formula & space group & system & theory & remark & substitutional energy [eV] \\
\hline
NiAs-type titanium monoselenide & - & iridium substituting for titanium, sublattice concentration 1/18 & MS1 & doubtful: it includes the strain energy of another functional's geometry & 3.42 \\
Cs₂BaCd₂Te₄ (cesium barium cadmium telluride) & No. 2 & iodine substituting for tellurium (3-fold site), sublattice concentration 1/12 & HSE06 hybrid DFT & doubtful: it includes the strain energy of another functional's geometry & 0.98 \\
PdTe₄ (palladium telluride) & No. 53 & selenium substituting for tellurium (4-fold site), sublattice concentration 1/32 & r²SCAN+D3(BJ) & - & 0.13 \\
Ti₃Pd₄ intermetallic & No. 148 & copper substituting for palladium (8-fold site), sublattice concentration 1/16 & r2SCAN meta-GGA & - & 0.86 \\
Sn₃HfS₂Se₆ & No. 6 & tellurium substituting for sulfur (next to 3 Sn), sublattice concentration 1/8 & rev-vdW-DF2 & - & 0.49 \\
Zn₄Cd₂SSe₅ & No. 8 & mercury substituting for zinc (site 4 of 4), sublattice concentration 1/12 & DFT (PBEsol) & - & 1.05 \\
B8 aluminum phosphide & - & arsenic substituting for aluminum, sublattice concentration 1/18 & r2SCAN meta-GGA & - & 1.87 \\
In3P2As & P-4m2 & Fe substituting for In (site 2 of 3), 1 in 24 & HSE06 hybrid DFT & doubtful: it includes the strain energy of another functional's geometry & 1.09 \\
MgMn₂Pd₅ intermetallic & No. 12 & zinc substituting for palladium (next to 2 Mg, 4 Mn and 6 Pd), sublattice concentration 1/20 & r²SCAN+rVV10 & doubtful: it includes the strain energy of another functional's geometry & 0.25 \\
ordered Mg₀.₅Zn₀.₅La₂ & No. 123 & tin substituting for magnesium, sublattice concentration 1/4 & r2SCAN meta-GGA & - & -1.36 \\
Ru₂B₃ (ruthenium boride) & No. 194 & iron substituting for ruthenium, sublattice concentration 1/16 & DFT (PBEsol) & - & 0.34 \\
IrGe₂ (iridium germanide) & No. 225 & silicon substituting for germanium, sublattice concentration 1/16 & r2SCAN meta-GGA & - & -0.37 \\
L12 Co₃Ta & No. 221 & chromium substituting for tantalum, sublattice concentration 1/8 & DFT (PBEsol) & - & 1.27 \\
Ca₂IrCuN (calcium iridium copper nitride) & No. 123 & tin substituting for iridium, sublattice concentration 1/6 & DFT (PBEsol) & - & 1.80 \\
WCr₂ intermetallic & No. 227 & nickel substituting for chromium, sublattice concentration 1/16 & BLYP & doubtful: it includes the strain energy of another functional's geometry & -0.11 \\
ordered CdS₀.₇₅Te₀.₂₅ & No. 160 & chlorine substituting for sulfur (site 2 of 3), sublattice concentration 1/12 & MACE-MPA-0+D3(BJ) (machine-learned potential) & - & -0.20 \\
FeCu₄S₄ (iron copper sulfide) & No. 121 & cobalt substituting for iron, sublattice concentration 1/4 & PET-OMat-S (machine-learned potential) & - & 0.42 \\
FeAl₆ intermetallic & No. 63 & zinc substituting for aluminum (site 2 of 3), sublattice concentration 1/24 & PET-OMat-S (machine-learned potential) & - & 0.04 \\
Co₂CaSi₂N & No. 139 & phosphorus substituting for nitrogen, sublattice concentration 1/5 & DFT-LDA & doubtful: it includes the strain energy of another functional's geometry & 2.97 \\
1T-TiS2 & P-3m1 & Bi substituting for S, 1 in 18 & PET-OMat-S+D3(BJ) (machine-learned potential) & - & 1.86 \\
Mg3Zn5Se4Te4 & Pm & Sb substituting for Te (site 3 of 4), 1 in 8 & DFT (PBEsol) & doubtful & 1.67 \\
Y3BiO6 & R-3 & In substituting for Y, 1 in 12 & SevenNet-0 (machine-learned potential) & - & 5.14 \\
GaPO2S2 & P1 & Sb substituting for P, 1 in 6 & DFT-LDA & doubtful: it includes the strain energy of another functional's geometry & 2.84 \\
ordered Sn₀.₃₇₅Ge₀.₃₇₅Si₀.₂₅ & No. 6 & antimony substituting for tin (next to 3 Ge and 1 Sn), sublattice concentration 1/12 & PET-MAD-S 1.6 (machine-learned potential) & - & 0.31 \\
La2Sn5 & P2/m & K substituting for La (12-fold site), 1 in 8 & vdW-DF2 & doubtful: it includes the strain energy of another functional's geometry & 1.45 \\
La₂Pd₃TiSn₄ intermetallic & No. 21 & bismuth substituting for tin (site 2 of 3), sublattice concentration 1/12 & r2SCAN meta-GGA & - & 0.62 \\
ordered In₀.₅Ga₀.₅As₀.₅Sb₀.₅ & No. 31 & aluminum substituting for gallium, sublattice concentration 1/8 & r2SCAN meta-GGA & - & -0.28 \\
LuPdAl & P31m & Au substituting for Pd (6-fold site), 1 in 9 & BLYP & doubtful: it includes the strain energy of another functional's geometry & 0.45 \\
Ta4W3Ir & Pmmm & Zr substituting for Ta (next to 2 Ir and 6 W), 1 in 16 & r²SCAN-L & doubtful: it includes the strain energy of another functional's geometry & 0.39 \\
Rb₂PdO₂ (rubidium palladium oxide) & No. 36 & barium substituting for rubidium (4-fold site), sublattice concentration 1/12 & DFT-LDA & doubtful: it includes the strain energy of another functional's geometry & -0.84 \\
CdI2-type hafnium ditelluride & - & antimony substituting for hafnium, sublattice concentration 1/9 & PET-MAD-S 1.6 (machine-learned potential) & doubtful: it includes the strain energy of another functional's geometry & 3.02 \\
Zr₃Hf₄C₃N₄ & No. 8 & boron substituting for carbon (site 2 of 3), sublattice concentration 1/9 & DFT (PBEsol) & - & 1.03 \\